DFT results

Calculations on LiBC4N4 (P-43m) with AM05 yield a mean atomic volume of 17.0 Å^3/atom.

Calculations on C₆H₆Se₆ (P2₁/c, monoclinic) (keeping the C₆H₆S₆ lattice) with rVV10 yield a theoretical energy gap of 1.45 eV.

With SevenNet-l3i5 (machine-learned potential), we obtain for Cs4RbLiO2Se (P4/mmm) a ΔEf of -1.11 eV per atom.

With r²SCAN, we obtain for half-Heusler YNiBi (F-43m) (-1% biaxial strain in the (001) plane) a mean atomic volume of 22.0 Å^3/atom.

With r2SCAN+D3(BJ), we obtain for beryllium cadmium tin oxide (BeCdSnO₄) (I-4, tetragonal) (remark: doubtful) a hole effective mass mh* harmonically averaged over directions of 2.070 mₑ.

Calculations on Rb2CaMgBi2 (P-4m2) with HSE06 yield a ΔEf of -0.69 eV per atom.

With PET-OMAD-S (machine-learned potential), we obtain for cesium scandium bromide (Cs₂ScBr₅) (P4/mmm, tetragonal) a ΔEf of -1.94 eV per atom.

With r²SCAN, we obtain for C15 NbCo2 (Fd-3m) (-1.5% uniaxial strain along [001]) an energy relative to the unstrained structure of 2.623 meV per atom and an axial stress under uniaxial loading (tensile positive) of -4.372 GPa.

Calculations on AgIn2Cl7 (R-3m) with SevenNet-0 (machine-learned potential) yield a frequency of the lowest Γ-point optical mode (negative values denote imaginary frequencies) of -61.91 cm-1.

With LDA, we obtain for ScIn3N4 (P-43m) a mean atomic volume of 14.7 Å^3/atom.

Calculations on 4H hexagonal Ag (-1% strain applied along the [11-20] axis) with OFR2 yield an average DOS within approximately ±0.2 eV of the Fermi level of 0.270 states/eV per atom, a ⟨vF⟩ of 13.83 10⁵ m/s, an energy relative to the unstrained structure of 0.371 meV per atom and an axial stress under uniaxial loading (tensile positive) of -1.020 GPa.

With r2SCAN+D3(BJ), we obtain for AgGaP₂Se₆ (P-31c, trigonal) (remark: doubtful) a hole effective mass mh* harmonically averaged over directions of 0.935 mₑ.

With GW (G0W0 from r2SCAN), we obtain for C₂₈H₁₂F₄N₄O₂S₂ (P-1, triclinic) a theoretical minimum direct band gap of 1.437 eV.

Calculations on TaVIr₁₀ intermetallic (Imm2, orthorhombic) with MVS yield an average DOS within approximately ±0.4 eV of the Fermi level of 0.840 states/eV per atom.

Calculations on Ba₂Ca₂PBiS (I4mm, tetragonal) with MACE-MPA-0+D3(BJ) (machine-learned potential) yield a mean atomic volume of 32.6 Å^3/atom.

Calculations on TiNiCu₄Al₂ intermetallic (Pmmm, orthorhombic) with EAM (force field) yield a frequency of the lowest Γ-point optical mode (negative values denote imaginary frequencies) of 96.88 cm-1.

Calculations on lead tin telluride (Pb₃SnTe₄) (Cmmm, orthorhombic) with SCAN yield a mean atomic volume of 33.7 Å^3/atom.

Calculations on Co3Pt4Cu5 (P3m1) (+1.5% uniaxial strain along [11-20], other dimensions held) with HISS yield a magnetization M of 0.53 μB/atom.

Calculations on PuGa intermetallic (I4/mmm, tetragonal) (+2.25% strain applied along the [110] axis) with SevenNet-0 (machine-learned potential) (remark: doubtful) yield a mean atomic volume of 22.9 Å^3/atom.

With PBEsol, we obtain for barium tin telluride (Ba₂SnTe₃) (C2/c, monoclinic) (+1.5% biaxial strain parallel to (001)) a hole effective mass mh* harmonically averaged over directions of 0.945 mₑ, an energy relative to the unstrained structure of 3.047 meV per atom and a mean in-plane stress σ∥ (positive = tensile) of 0.856 GPa.

Calculations on Zn₆S₅Se (P31m, trigonal) with r²SCAN yield a mean atomic volume of 20.1 Å^3/atom.

Calculations on Co₇Sn intermetallic (Fm-3m, cubic) with PBEsol yield a ΔEf of 0.11 eV per atom.

With HSE06, we obtain for Ti2AlC MAX phase (P63/mmc) (-2% uniaxial strain along [0001]) a mean atomic volume of 13.5 Å^3/atom.

With r2SCAN0, we obtain for C₅H₁₀N₂O₇P₂ (P-1, triclinic) (at 6 gigapascals) a theoretical minimum direct band gap of 7.156 eV.